{"compound": "Hf7Ti5N16", "space_group": "Pm", "method": "PET-OMAD-S+D3(BJ) (machine-learned potential)", "remark": "doubtful: the cell and its end members may not have kept one structure", "mixing energy relative to Hf3N4 and Ti3N4 in the Pnma structure [meV/atom]": 28.30}